Computed values

r2SCAN predicts that CaNi2Al4 (Pnma, orthorhombic) has an unscreened Drude plasma frequency ħω_p of 4.23 eV, a minimum unscreened plasma energy over polarizations of 2.32 eV, a lowest plasmon energy of 15.48 eV, a localised surface plasmon Q factor (−ε1/ε2) for 633 nm light of 0.77, a fraction of incident sunlight absorbed by an opaque specimen of 34 % and a visible transmittance T_vis at a film thickness of 10 nm of 38 %.

r2SCAN predicts that Ba2Au4Ga3Sn (P-4m2, tetragonal) has an unscreened Drude plasma frequency ħω_p of 4.32 eV, a minimum unscreened plasma energy over polarizations of 2.99 eV, a lowest plasmon energy of 10.88 eV, a localised surface plasmon Q factor (−ε1/ε2) for 633 nm light of 0.54, a fraction of incident sunlight absorbed by an opaque specimen of 36 % and a visible transmittance T_vis at a film thickness of 10 nm of 26 %.

r2SCAN gives LuFe2B2 (I4/mmm) an unscreened Drude plasma frequency ħω_p of 4.34 eV, a minimum unscreened plasma energy over polarizations of 4.18 eV, a lowest plasmon energy of 19.41 eV, a fraction of incident sunlight absorbed by an opaque specimen of 43 %, a visible transmittance T_vis at a film thickness of 10 nm of 20 % and a spectral extent of optical hyperbolicity of 0.00 eV.

r2SCAN gives LaOs2Si2 (I4/mmm, tetragonal) an unscreened Drude plasma frequency ħω_p of 4.24 eV, a minimum unscreened plasma energy over polarizations of 3.47 eV, a lowest plasmon energy of 16.52 eV, a fraction of incident sunlight absorbed by an opaque specimen of 52 %, a visible transmittance T_vis at a film thickness of 10 nm of 38 % and a spectral extent of optical hyperbolicity of 0.00 eV.

r2SCAN predicts that LaYPt2Ga2 (P-3m1, trigonal) has an unscreened Drude plasma frequency ħω_p of 4.26 eV, a minimum unscreened plasma energy over polarizations of 4.10 eV, a lowest plasmon energy of 12.89 eV, a localised surface plasmon Q factor (−ε1/ε2) for 633 nm light of 0.44, a fraction of incident sunlight absorbed by an opaque specimen of 42 % and a visible transmittance T_vis at a film thickness of 10 nm of 44 %.

r2SCAN predicts that Sc3Ir2Au (P4/mmm, tetragonal) has an unscreened Drude plasma frequency ħω_p of 4.94 eV, a minimum unscreened plasma energy over polarizations of 4.35 eV, a lowest plasmon energy of 11.83 eV, a localised surface plasmon Q factor (−ε1/ε2) for 633 nm light of 0.57, a fraction of incident sunlight absorbed by an opaque specimen of 40 % and a visible transmittance T_vis at a film thickness of 10 nm of 43 %.

r2SCAN gives La2Pd3Ga2 (Cmcm, orthorhombic) an unscreened Drude plasma frequency ħω_p of 2.91 eV, a minimum unscreened plasma energy over polarizations of 2.42 eV, a lowest plasmon energy of 12.55 eV, a localised surface plasmon Q factor (−ε1/ε2) for 633 nm light of 0.14, a fraction of incident sunlight absorbed by an opaque specimen of 43 % and a visible transmittance T_vis at a film thickness of 10 nm of 30 %.

r2SCAN predicts that Zr2Nb (C2/m, monoclinic) has an unscreened Drude plasma frequency ħω_p of 4.03 eV, a minimum unscreened plasma energy over polarizations of 3.62 eV, a lowest plasmon energy of 17.61 eV, a localised surface plasmon Q factor (−ε1/ε2) for 633 nm light of 0.25, a fraction of incident sunlight absorbed by an opaque specimen of 35 % and a visible transmittance T_vis at a film thickness of 10 nm of 25 %.